* PtPd₃Ge₂Si₂ (Amm2), using the PtNi₃Ge₂Si₂ cell parameters: TASK DOS near EF (about ±0.2 eV) 0.179 states/eV per atom
* YInSe₂ (R3m): rVV10 harmonic mean of the directional hole effective masses 0.236 m_e
* MoNiAl2 (Fm-3m), +3% biaxial strain in the (001) plane, other dimensions held: LDA (remark: doubtful) strain energy 26.80 meV atom⁻¹
* NbOIBr (P1): HSE06+D3(BJ) V/N 24 Å^3/atom
* SrCaF₂Br₂ (P-1): r²SCAN conduction-band effective mass 0.41 m_e
* HgGaF4 (P-1): r²SCAN+D3(BJ) calculated minimum vertical band gap 2.970 eV
* ZnCN₂ (R-3m): PBEsol modulus of rigidity (Hill average) 32.37 GPa, Young's modulus (Voigt–Reuss–Hill average) 89.31 GPa, elastic constant C11 157.7 GPa, elastic constant C12 70.81 GPa, elastic constant C13 86.79 GPa, elastic constant C33 414.6 GPa
* Mg2Sb2S4BrCl (Cm): mBEEF harmonic mean of the directional hole effective masses 2.295 m_e, MgSbS₂Br–MgSbS₂Cl mixing energy (C2/m endmembers as reference) -1.236 meV atom⁻¹
* MoW₃ (Immm), +2% (010) biaxial strain: HSEsol calculated band gap 0.0 eV
* GeZr4S3Se7 (P3m1), on the lattice of HfZr4S3Se7: HSE12s calculated band gap 0.3 eV
* CsRb₃TeHI (Imm2): PBEsol calculated band gap 2.1 eV
* BaAg₃Ga (I4mm): r²SCAN frequency of the lowest Γ-point optical mode (negative values denote imaginary frequencies) 22.12 1/cm
* LuSbO₃ (R3m): HSE06 calculated band gap 4.7 eV
* Ti2CuNi3Al2 (P-4m2): LDA V/N 12 Å^3/atom
* WRu3 (Pmm2): LDA DOS near EF (about ±0.2 eV) 0.865 states/eV per atom, mean carrier speed at the Fermi energy 4.490 10⁵ m/s
* N (C2/c), pressurized to 8 GPa: HSE06+D3(BJ) V/N 13 Å^3/atom